According to PBEsol, HgCd3S2Se2 (P3m1) has a V/N of 27 Å³/atom.
At the PET-MAD-S 1.6+D3(BJ) (machine-learned potential) level, WSTe (R3m) (at 2 GPa) shows a V/N of 20 Å³/atom.
According to SevenNet-l3i5+D3(BJ) (machine-learned potential), Cd3Hg2S5 (R3m) (-3% uniaxial strain along [0001]) has a V/N of 25 Å³/atom.
According to r²SCAN, Zn2Y (P-62m) has a V/N of 20 Å³/atom.
At the r²SCAN level, PtMo (P21/m) shows a V/N of 15 Å³/atom.
According to r²SCAN, ZrNbSn (I4/mmm) has a V/N of 21 Å³/atom.
At the PBEsol level, BiInScO2 (I4mm) ((001) plane strained biaxially by -2.4%) shows a V/N of 17 Å³/atom.
At the GFN1-xTB (tight binding) level, VTi5CN5 (P3m1) shows a V/N of 9 Å³/atom.
According to HSE06, MnRuNiAl (F-43m) (+1.5% uniaxial strain along [001]) has a V/N of 13 Å³/atom.
At the PET-OMat-S (machine-learned potential) level, PdNb2Si2 (Immm) (-1.5% uniaxial deformation along [100]) shows a V/N of 15 Å³/atom.
According to PET-OMat-S+D3(BJ) (machine-learned potential), Te2Se (P63mc) has a V/N of 29 Å³/atom.
According to HSE06, Al2Zn6Mg3Li (R3m) has a V/N of 17 Å³/atom.